First-principles data

Compound, System, Theory, Remark, Surface stress along the 8.81 Å cell edge (tensile positive) [N/m], Surface stress σ_s perpendicular to the 8.81 Å cell vector (negative if compressive) [N/m], Surface shear stress magnitude along the 8.81 Å cell vector [N/m]
unsupported 10-cation-layer slab model of the rutile (P42/mnm) GeO2 (001) surface, "2×2 in-plane cell, uptake of 8 H2O per face per 78 Å²", r2SCAN+rVV10, not checked against measurements, -1.77, -1.76, 0.00